Simulation summary

compound, system, method, remark, result
monoclinic HfO2, "Rh replacing Hf, +2 charge state, S = 3/2, symmetry close to C1", PBEsol on HSE06 geometries, "a lower, rearranged state exists", total hafnium spin population 0.00 electrons; total oxygen spin population 1.90 electrons; total rhodium spin population 1.10 electrons
silicon dangling bond with two O back-bonds and one Si back-bond near the SiO2/Si(111) interface, "1.4 Å into the amorphous SiO2 from interface 1, total charge 0, reaction: Si• + HCl → Si-Cl + H", RPBE, "one path at one site in one model; the released atom ends up bonded, not free; the start was held apart, and is no minimum; the path dips below its start; not checked against measurements", energy of reaction (final minus initial state) -1.14 eV